Computed values

1. free-standing ZrO2 slab (parent phase: monoclinic P21/c, orientation: (100), cation layers: 7), zero adsorbate coverage: r2SCAN+rVV10 (remark: not checked against measurements; the k-mesh can miss a band edge) depth of the valence band maximum below the higher of the two surface vacuum levels 7.48 eV, ionisation energy on the lower-vacuum-level side 7.19 eV, EEA on the high-vacuum-level side of the film 3.57 eV, electron affinity (EA) on the lower-vacuum-level side 3.29 eV, theoretical band-gap energy (counting any surface states) 3.90 eV